Within DFT-PBEsol, randomly placed Si atoms on Ir sites in Ir [Fm-3m] (2.9 per 100 lattice sites) is found to have an rms displacement u$_{rms}$ of atoms from their lattice sites of 0.03 Å and a largest principal strain against the perfect crystal at equal volume (in any cell, uncertain by up to 2 points) of 0.1 %.
Within DFT-PBEsol, randomly distributed O interstitials in WSi$_{2}$ (tungsten silicide) [I4/mmm] (5.8 per 100 lattice sites) is found to have an rms displacement u$_{rms}$ of atoms from their lattice sites of 0.14 Å, a largest principal strain against the perfect crystal at equal volume (in any cell, uncertain by up to 2 points) of 1.5 %, an average number of Si neighbors per interstitial atom of 2.1 and an average number of W neighbors per interstitial atom of 2.
Disorder due to antisite defects in OsSi (osmium silicide) [Pm$\bar{3}$m] (long-range order parameter 0.75, where 1 is ordered and 0 random) was studied in DFT-PBEsol (remark: the lattice partly rebuilt itself on relaxing), where its rms displacement u$_{rms}$ of atoms from their lattice sites equals 0.35 Å and its largest principal strain against the perfect crystal at equal volume (in any cell, uncertain by up to 2 points) equals 2.6 %.
Randomly distributed C interstitials in NiSi$_{2}$ (nickel silicide) [Fm$\bar{3}$m] (5.8 per 100 lattice sites) was studied in DFT-PBEsol (remark: many defects may have changed form on relaxing; not fully relaxed), where its rms displacement u$_{rms}$ of atoms from their lattice sites equals 0.30 Å, its largest principal strain against the perfect crystal at equal volume (in any cell, uncertain by up to 2 points) equals 2.2 %, its average number of Si neighbors per interstitial atom equals 3.1 and its average number of Ni neighbors per interstitial atom equals 1.1.